Computed values

## BaCuO2 in P4/mmm, Se substituting for O, 1 in 16
optB88-vdW results
density of states within about 0.4 eV of the Fermi energy: 0.312 states/eV per atom

## (100)-oriented Ti2PtSi2 surface in P4/mbm, d_slab = 9.3 Å
HSE results
density of states within about 0.2 eV of the Fermi energy: 0.476 states/eV per atom